Task: estimate the optB88-vdW result for cubic ScRhS in F-43m, #216.
Answer: lowest optical phonon at the zone centre (negative if imaginary) 183.3 cm⁻¹

Q: What does DD-RSH-CAM give for tetragonal Li2AgSbS4 in I-42m, #121 (on the lattice of Li2AgAsS4)?
A: The calculated smallest direct gap is 3.216 eV.

Q: What does DFT-PBEsol give for La2AuO2 in I4/mmm?
A: The lowest optical phonon at the zone centre (negative if imaginary) is 47.53 cm⁻¹, the resistivity from phonons at 300 K (in the basal plane) is 16.83 μΩ cm, the resistivity from phonons at 300 K (along c) is 327.2 μΩ cm, the electron-phonon coupling constant λ is 0.238 and the electrons' mean free path at 300 K is 10.74 nm.

Task: estimate the DD-r2SCANH result for perovskite bismuth indate in Pna2_1, #33.
Answer: calculated band gap 4.73 eV